Simulation summary

According to PET-OMat-S (machine-learned potential), K<sub>2</sub>CaMnV<sub>2</sub>O<sub>8</sub> in P-3m1, no. 164 has a bulk modulus of 64 GPa.

According to DFT-HSE06, MoPd<sub>3</sub> in P6<sub>3</sub>/mmc, no. 194 has a bulk modulus of 229 GPa.

According to MACE-MPA-0 (machine-learned potential), HfCu<sub>2</sub>Zn in P4/mmm, no. 123 has a bulk modulus of 90 GPa.

According to DFT-r2SCAN, Y<sub>2</sub>ScInN<sub>4</sub> in Cmmm, no. 65 has a bulk modulus of 178 GPa.

At the DFT-HSE06 level, silver gallium sulfide in P3m1, no. 156 shows a bulk modulus of 79 GPa. Measurements on AgGaS2 (I-42d) find a bulk modulus of 60 GPa (isothermal, static compression).

At the WC level, wurtzite zinc telluride in P6<sub>3</sub>mc, no. 186 shows a bulk modulus of 51 GPa. Experimentally, ZnTe (cubic ZnS type, F-43m) has a bulk modulus of 51 GPa (mean cation polyhedral modulus, equals crystal's by symmetry).

According to SevenNet-l3i5 (machine-learned potential), Fe2Pt3Pd7 in C2/m has a bulk modulus of 182 GPa.

At the DFT-PBEsol level, ordered SrS<sub>0.25</sub>Se<sub>0.75</sub> in Cmmm, no. 65 shows a bulk modulus of 47 GPa.

According to MACE-MPA-0 (machine-learned potential), TaCu<sub>2</sub>Al<sub>5</sub> in I4/mmm, no. 139 has a bulk modulus of 143 GPa.

According to SevenNet-0 (machine-learned potential), BaLiSeF in P4/nmm, no. 129 has a bulk modulus of 42 GPa.

At the MACE-MPA-0 (machine-learned potential) level, NaLiGe<sub>2</sub>Cl<sub>6</sub> in R3, no. 146 shows a bulk modulus of 7 GPa.

According to PET-OMat-S (machine-learned potential), LiPtPd2 in P4/mmm (on the lattice of MgPtPd2) has a bulk modulus of 97 GPa.

At the PET-OMat-S (machine-learned potential) level, NbCoCu<sub>4</sub> in F-43m, no. 216 (in the NbIrCu<sub>4</sub> lattice) shows a bulk modulus of 146 GPa.

At the DFT-PBEsol level, CsNaCd<sub>2</sub>P<sub>2</sub> in P4mm, no. 99 shows a bulk modulus of 26 GPa.

According to MACE-MPA-0 (machine-learned potential), CsAuHgSe<sub>2</sub> in Cmme, no. 67 has a bulk modulus of 14 GPa.

According to PET-OMAD-S (machine-learned potential), Ti<sub>2</sub>GaSi in P6<sub>3</sub>/mmc, no. 194 has a bulk modulus of 104 GPa.